Calculations on Ca$_{3}$CuAg$_{2}$ in P4/mmm with DFT-HSE06 yield a mean density of states in a window of roughly ±0.2 eV centred on E$_{F}$ of 0.642 states/eV per atom, a Voigt–Reuss–Hill shear modulus of 12.69 GPa, a VRH-averaged elastic modulus E of 33.79 GPa, a C11 of 49.52 GPa, a C12 of 26.22 GPa and a C13 of 26.12 GPa.
With LAK, we obtain for WPt$_{2}$ in Immm (pressure: 8 GPa) a mean density of states in a window of roughly ±0.2 eV centred on E$_{F}$ of 0.520 states/eV per atom and a mean Fermi velocity ⟨v$_{F}$⟩ of 5.955 10⁵ m/s.